Computed values

(101) surface of α-cristobalite SiO$_{2}$ with 4.9 Q³ silanols per nm², reaction O-Zr(NEtMe)2(OH)* + H2O → O-Zr(NEtMe)(OH)2* + HNEtMe (co-reactant's ligand exchange; following O-H* + Zr(NEtMe)4 → O-Zr(NEtMe)3* + HNEtMe and then O-Zr(NEtMe)3* + H2O → O-Zr(NEtMe)2(OH)* + HNEtMe; the grafted Zr is bonded to one O and one OH of the surface), calculated in a cell of 1.63 square nanometers
functional: HSE06-D3(BJ)//r2SCAN+rVV10
calculated gap of the thin slab with its surface states (before the step): 4.51 eV
highest occupied level of the slab (before the step, relative to vacuum): -5.69 eV
lowest unoccupied level of the slab (before the step, relative to vacuum): -1.18 eV
calculated gap of the thin slab with its surface states (at the transition state): 4.82 eV
calculated gap of the thin slab with its surface states (after the step, with any gaseous product gone): 4.98 eV
highest occupied level of the slab (after the step, with any gaseous product gone, relative to vacuum): -6.07 eV

RuAl/Hf$_{0.5}$Zr$_{0.5}$O$_{2}$/RuAl capacitor (polar Pca2_1 (001) film, (110) electrodes, short-circuited), 8 cation planes thick, ordered alloy, CsCl-type RuAl strained to fit the film, abrupt single-domain model, polarization counted from cubic fluorite, with 1 O added for each outermost cation at its top interface, at the top electrode
functional: LDA on r2SCAN+rVV10 geometries
remark: the same calculation in r2SCAN+rVV10 missed its lab check; an electrode reconstructed; includes any change in the interface's bonding
change in the electron barrier on polarization switching (pointing away from the electrode minus toward it): 0.10 eV

Sc-doped tetragonal (P42/nmc) HfO$_{2}$ with Sc on 12.5% of cation sites and compensating vacancies on 3.12% of O sites, epitaxial constraint: polar phase (001), biaxial strain 0%, orientation of lowest energy for this phase, 1 SQS, Hf$_{28}$Sc$_{4}$O$_{62}$
functional: HSE06 on r2SCAN+rVV10 geometries
remark: the same calculation in r2SCAN+rVV10 missed its lab check; the tetragonal cell is distorted, and is tetragonal only on average
energy relative to the polar Pca21 film: 12.3 meV per formula unit

cubic Y$_{2}$O$_{3}$, calcium incorporated on the yttrium sublattice adjacent to hafnium incorporated on the yttrium sublattice, charge +1, spin 1/2, on the Y site with 6 O at a mean 2.28 Å and the Y site with 6 O at a mean 2.28 Å, about C1 symmetry, nucleus: Y with 6 O at 2.17 to 2.53 Å, 2.53 Å from the atom with the most spin
functional: DD-PBE0 on HSE06 geometries
remark: the isotropic part lacks core polarization
isotropic ⁸⁹Y hyperfine coupling a: 8.17 MHz
axial ⁸⁹Y hyperfine coupling b (A∥ = a + 2b): -2.14 MHz

CH$_{3}$CH$_{2}$CCH adsorbed on the Co/Si termination of CoSi$_{2}$(110)
functional: optB88-vdW//rev-vdW-DF2
remark: the same calculation in rev-vdW-DF2 missed its lab check
adsorption energy (negative if bound): -2.56 eV
formation energy (against CH4(g) and H2(g)): 2.85 eV

gaseous [ZnF2]2, name: zinc difluoride dimer
functional: binary-encounter-Bethe (BEB) theory on G0W0 levels//ωB97X-D3(BJ)
remark: not checked against measurements
electron-impact ionization rate coefficient (Maxwellian electrons, kT = 2 eV): 3.4e-17 m³/s
electron-impact ionization rate coefficient (Maxwellian electrons, kT = 3 eV): 5.2e-16 m³/s
electron-impact ionization rate coefficient (Maxwellian electrons, kT = 5 eV): 5.5e-15 m³/s
electron-impact ionization rate coefficient (Maxwellian electrons, kT = 10 eV): 4.2e-14 m³/s

Si(111) whose top-layer Si atoms each carry one Cl, etch step (*Si)2SiCl2 + Cl(g) → (*Si)SiCl3 + *Si• (Cl• breaking the Si-Si back bond; once the site has reacted with 1 Cl2), simulation cell with a 1.15 nm² cross-section parallel to the surface
functional: HSE06-D3(BJ)//r2SCAN+rVV10 with a ωB97M-V cluster correction
remark: not checked against measurements; an adsorbed atom starts beneath the surface; includes the strain of a crowded layer; without the halogen atom's spin-orbit coupling
adsorption energy before reaction (negative if bound): -0.20 eV

process Hf(NH$_{2}$)Cl$_{2}$(a) → Hf(HCl)(NH)Cl(a) at the Hf/N-terminated HfN(100) surface
functional: harmonic transition-state theory on optB88-vdW//rev-vdW-DF2
remark: the same calculation in rev-vdW-DF2 missed its lab check on barriers; the path's real top is probably higher; only an estimate, as no saddle converged
log10 of the forward rate constant in s⁻¹ (200 °C): -7.6
log10 of the forward rate constant in s⁻¹ (300 °C): -3.6
log10 of the forward rate constant in s⁻¹ (400 °C): -0.8
log10 of the backward rate constant in s⁻¹ (300 °C): 12.7

diamond(111), with one H on each top C atom, after replacing 13.7 H per nm² by Cl, removal of one surface atom as CCl2(g), simulation cell with a 0.88 nm² cross-section parallel to the surface
functional: rev-vdW-DF2//r2SCAN+rVV10
remark: not checked against measurements; an upper bound; its electronic state is in doubt; this coverage is unstable against its neighbours, or a lower structure was missed
removal energy (at the easiest site found, with any ligands taken from the surface): 3.76 eV

amorphous indium gallium zinc oxide with an atomic ratio of In:Ga:Zn = 2:3:1, O atom (of those within 4 Å) whose 1s level changes most at an O vacancy holding one H (charge -1; with two electrons trapped on metals)
functional: HSE06 ΔSCF on r2SCAN geometries
remark: not checked against measurements; a learned potential made the glass; without the cell's charged background, about 0.2 eV higher per unit of positive charge; some sites may ionize in a larger cell; some sites aren't minima in HSE06; some sites include a lasting rearrangement of the glass; most sites are probably less stable than at charge +1
core-level O 1s binding-energy shift (relative to its element's mean in the defect-free film, mean over 30 sites): -0.32 eV
core-level O 1s binding-energy shift (relative to its element's mean in the defect-free film, lowest of 30 sites): -1.24 eV
core-level O 1s binding-energy shift (relative to its element's mean in the defect-free film, highest of 30 sites): 0.87 eV
core-level O 1s binding-energy shift (relative to its element's mean in the defect-free film, mean over the 4 sites where it's bonded to 2 In and 1 Ga): -0.35 eV
core-level O 1s binding-energy shift (relative to its element's mean in the defect-free film, mean over the 3 sites where it's bonded to 2 In and 2 Ga): 0.32 eV
core-level O 1s binding-energy shift (relative to its element's mean in the defect-free film, mean over the 6 sites where it's bonded to 2 In, 1 Ga and 1 Zn): -0.33 eV

Mg,Ta-codoped polar orthorhombic ZrO$_{2}$ (Pca2₁) with 3.12% Mg and 6.25% Ta on the cation sites, zero stress, single Zr$_{29}$Ta$_{2}$MgO$_{64}$ SQS cell, homogeneous polarization switching with polar and spacer layers interchanged
functional: r2SCAN+rVV10
remark: not checked against measurements; the band's highest image may be no saddle; another path to the same state is lower
switching barrier: 89.2 meV per formula unit

gaseous TiH(iPr)3⁻, doublet, anion of: hydridotriisopropyltitanium
functional: ωB97X-D3(BJ)
zero-point energy: 7.584 eV

α-quartz GeO$_{2}$ [P3$_{1}$21], hafnium incorporated on the germanium sublattice adjacent to hydrogen in an interstitial position, charge +1, atom: O with 1 H at 1.02 Å, 1 Ge at 1.83 Å and 1 Hf at 2.08 Å, 1.0 Å from the defect
functional: HSE06 ΔSCF on r2SCAN geometries
remark: such values missed their lab check
core-level O 1s binding-energy shift (relative to the perfect crystal): 2.41 eV

luzonite AlGa$_{3}$As$_{4}$ [P-43m], tantalum incorporated on the aluminum sublattice, ordered alloy
functional: HSE
zero phonon line (electron capture at charge +1): 0.99 eV
relaxation energy (electron capture at charge +1): 0.10 eV
emission peak if radiative (electron capture at charge +1): 0.89 eV
emission width at 300 K (electron capture at charge +1): 0.17 eV

Rh atom dissolved interstitially in amorphous Zr$_{2}$Al$_{2}$O$_{7}$, charge state -1, E$_{F}$ at midgap, averaged over the lowest-energy site of each cell
functional: r²SCAN
remark: not checked against measurements; a learned potential made the glass
solution energy (against bulk Rh): 3.59 eV
solution energy (against a free Rh atom): -1.81 eV

hydroxylated α-Al2O3(0001), with 15.3 bridging OH per nm², reaction O-H* + SiBr4 → O-SiBr3* + HBr (first ligand exchange), 1.37 nm² cell
functional: r2SCAN+rVV10
change in the cell's outward dipole (after the step, with any gaseous product gone, from the surface before the step): -0.44 e Å

aqueous conversion of [La(SO4)2(H2O)7]⁻ (capped square antiprismatic, singlet, ligand bound by 2 sulfuryl O) to [La(SO4)2(H2O)5]⁻ (capped trigonal prismatic, singlet, ligand bound by 2 sulfuryl O), balanced by liquid water; ligand, in any protonation state: sulfate
functional: r2SCAN-D4/SMD//B3LYP-D4 with no outer waters
remark: not checked against measurements
standard Gibbs energy change at 25 °C: 0.2 kJ/mol

bare wurtzite ZnO(10-10), C atom (in C2H6N; bonded to 3 H and N; one of 4 alike) of the adsorbed product of the step Hf(NMe2)3* → Hf(NMe2)2* + NMe2* (earlier: Hf(NMe2)4 dissociates at its bond to NMe2), coverage 0.75 per nm²
functional: PBEsol ΔSCF on r2SCAN+rVV10 geometries
remark: not checked against measurements; bonds had lengthened beforehand, which the equation doesn't show; the product may have lower forms
core-level C 1s binding-energy shift (relative to C bonded to 3 H and N in gaseous Hf(NMe2)4, a mean over 8 such atoms): -0.34 eV

perfect crystal of fcc Cu, smallest cell, too small to slip, elongated along the normal to (221) at 0 K without lateral cell relaxation or shear, tensile stress counted positive
functional: GGA-PBEsol
normal stress (at 0% strain): 0.1 GPa
normal stress (at 3% strain): 7.0 GPa
normal stress (at 6% strain): 12.4 GPa
normal stress (at 9% strain): 16.7 GPa
normal stress (at 12% strain): 19.9 GPa
normal stress (at 15% strain): 21.9 GPa

Al$_{0.75}$Sc$_{0.25}$N:Ca,Ti (8.33 and 8.33 cat%, respectively), layered hexagonal structure with the layers fixed flat, no applied stress, one SQS realization with cell contents Al$_{28}$Sc$_{12}$Ti$_{4}$Ca$_{4}$N$_{48}$
functional: r2SCAN+rVV10
mean Bader charge of Al: 2.50 e
mean Bader charge of Ti: 2.06 e
mean Bader charge of Sc: 1.88 e
mean Bader charge of Ca: 1.39 e
mean Bader charge of N: -2.22 e

nitrided 4H-SiC/SiO$_{2}$ stack with (0001) and (000-1) interfaces, Si atom (bonded to 1 H at 1.51 Å, 3 O at 1.66 to 1.76 Å and 1 N at 1.92 Å; bonded to the added H; 2.0 Å into the amorphous SiO2 from the interface at the Si face (0001) of 4H-SiC) at interstitial H (charge -1; 3.1 Å into the amorphous SiO2 from the interface at the Si face (0001) of 4H-SiC) in a stack
functional: r2SCAN ΔSCF on HSE06 geometries
remark: atoms' shifts narrowly missed their lab check; one small model of the interface; the frozen core made Si's shifts 12% too large in test molecules
core-level Si 2p binding-energy shift (relative to the same atom without the defect): -1.49 eV

diamond-cubic Ge, substitutional indium atom adjacent to a substitutional indium atom, N↑ − N↓ equivalent to 0 μB at q = 0 and 1 μB at q = -1
functional: DD-r2SCAN + one-dimensional multiphonon theory with HSE06 coupling
remark: the pair isn't bound at some charges; from an extrapolated curve; other routes probably dominate; such values missed their lab check badly, and real capture can be far faster
direct multiphonon capture cross-section at 300 K (electron capture at charge 0): 5.6e-18 cm²

antipolar Pbca phase of ZrO$_{2}$ with Mg and W substituted on 3.12% and 3.12% of the cation sites, respectively, no applied stress, one SQS realization with cell contents Zr$_{30}$MgWO$_{64}$
functional: GGA-PBEsol
remark: not checked against measurements
energy relative to the polar Pca21 phase: -11.2 meV per formula unit

β-Si$_{3}$N$_{4}$(0001) surface terminated with 6.0 NH$_{2}$ and 6.0 NH per nm², band of the bend of CH bonded to two C and Ru (mixed with the C-C stretch of CH bonded to two C and Ru; the 2nd highest in wavenumber of 4 such; 2 modes per cell) at the reacting site after the step N-H* + RuCp2 → N-Ru(C5H5)* + CpH, cell covering 1.5 square nanometres
functional: HSE06-D3(BJ)
remark: such values missed their lab check in r2SCAN+rVV10; the product may have lower forms
harmonic wavenumber (intensity-weighted mean): 1072 cm-1